According to DFT-HSE06, Ru substituting for W in scheelite-type BaWO4 (I41/a) (1 in 4) (remark: doubtful) has a computed largest gap near E$_F$ of 2.533 eV.
At the DSH level, the S$_{O}$ defect in tetragonal Ba1 Lu2 O4 (I4$_1$/amd) (substituted fraction x = 1/16) shows a computed largest gap near E$_F$ of 5.591 eV and a computed ε(lowest unoccupied) − ε(highest occupied) of 5.591 eV.